Simulation summary

1. DyFe4Al8 [I4/mmm]: r2SCAN meta-GGA interband imaginary permittivity ε″ at 0.5 eV 56, interband imaginary permittivity ε″ at 0.75 eV 37, interband imaginary permittivity ε″ at 1 eV 32, interband imaginary permittivity ε″ at 1.25 eV 28, interband imaginary permittivity ε″ at 1.5 eV 22, interband imaginary permittivity ε″ at 2 eV 17
2. Ca2CuGa7 [P-4m2]: r2SCAN meta-GGA interband imaginary permittivity ε″ at 0.5 eV 20, interband imaginary permittivity ε″ at 0.75 eV 35, interband imaginary permittivity ε″ at 1 eV 23, interband imaginary permittivity ε″ at 1.25 eV 25, interband imaginary permittivity ε″ at 1.5 eV 25, interband imaginary permittivity ε″ at 2 eV 27
3. Ti3FeNi2 [P4/mmm]: r2SCAN meta-GGA interband imaginary permittivity ε″ at 3 eV 21, interband imaginary permittivity ε″ at 5 eV 12
4. ScCoNiAl [F-43m]: r2SCAN meta-GGA interband imaginary permittivity ε″ at 0.5 eV 23, interband imaginary permittivity ε″ at 0.75 eV 28, interband imaginary permittivity ε″ at 1 eV 27, interband imaginary permittivity ε″ at 1.25 eV 26, interband imaginary permittivity ε″ at 1.5 eV 21, interband imaginary permittivity ε″ at 2 eV 18
5. Sr2CaZn2Ge2 [R-3m]: r2SCAN+rVV10 interband imaginary permittivity ε″ at 0.5 eV 23, interband imaginary permittivity ε″ at 0.75 eV 18, interband imaginary permittivity ε″ at 1 eV 14, interband imaginary permittivity ε″ at 1.25 eV 14, interband imaginary permittivity ε″ at 1.5 eV 13, interband imaginary permittivity ε″ at 2 eV 13
6. Ni2In-type Cu2In: r2SCAN meta-GGA interband imaginary permittivity ε″ at 0.5 eV 9.5, interband imaginary permittivity ε″ at 0.75 eV 6.9, interband imaginary permittivity ε″ at 1 eV 13, interband imaginary permittivity ε″ at 1.25 eV 17, interband imaginary permittivity ε″ at 1.5 eV 21, interband imaginary permittivity ε″ at 2 eV 35
7. MgRh3C [Pm-3m]: r2SCAN meta-GGA interband imaginary permittivity ε″ at 3 eV 14, interband imaginary permittivity ε″ at 5 eV 5.7
8. La2Rh3AlSi4 [P-4m2]: r2SCAN meta-GGA interband imaginary permittivity ε″ at 3 eV 11, interband imaginary permittivity ε″ at 5 eV 9.0
9. Y2Ag2Zn15 [R-3m]: r2SCAN meta-GGA interband imaginary permittivity ε″ at 3 eV 18, interband imaginary permittivity ε″ at 5 eV 6.1
10. Y2IrAs [Amm2]: r2SCAN meta-GGA interband imaginary permittivity ε″ at 0.5 eV 21, interband imaginary permittivity ε″ at 0.75 eV 28, interband imaginary permittivity ε″ at 1 eV 29, interband imaginary permittivity ε″ at 1.25 eV 27, interband imaginary permittivity ε″ at 1.5 eV 16, interband imaginary permittivity ε″ at 2 eV 15
11. YGa4 [Imma]: r2SCAN meta-GGA interband imaginary permittivity ε″ at 3 eV 16, interband imaginary permittivity ε″ at 5 eV 6.9
12. La2Pt4Zn5 [Fmmm]: r2SCAN meta-GGA interband imaginary permittivity ε″ at 0.5 eV 99, interband imaginary permittivity ε″ at 0.75 eV 54, interband imaginary permittivity ε″ at 1 eV 30, interband imaginary permittivity ε″ at 1.25 eV 25, interband imaginary permittivity ε″ at 1.5 eV 23, interband imaginary permittivity ε″ at 2 eV 13
13. AgInSbSe4 [Imma]: r2SCAN+rVV10 interband imaginary permittivity ε″ at 0.5 eV 0.66, interband imaginary permittivity ε″ at 0.75 eV 2.3, interband imaginary permittivity ε″ at 1 eV 2.1, interband imaginary permittivity ε″ at 1.25 eV 1.6, interband imaginary permittivity ε″ at 1.5 eV 2.4, interband imaginary permittivity ε″ at 2 eV 3.5
14. TiV2Al [F-43m]: r2SCAN meta-GGA interband imaginary permittivity ε″ at 3 eV 20, interband imaginary permittivity ε″ at 5 eV 7.3
15. Zr3Co3Zn [Cmcm]: r2SCAN meta-GGA interband imaginary permittivity ε″ at 3 eV 16, interband imaginary permittivity ε″ at 5 eV 9.0
16. WCo3 [P-6m2]: r2SCAN meta-GGA interband imaginary permittivity ε″ at 0.5 eV 76, interband imaginary permittivity ε″ at 0.75 eV 65, interband imaginary permittivity ε″ at 1 eV 63, interband imaginary permittivity ε″ at 1.25 eV 65, interband imaginary permittivity ε″ at 1.5 eV 51, interband imaginary permittivity ε″ at 2 eV 36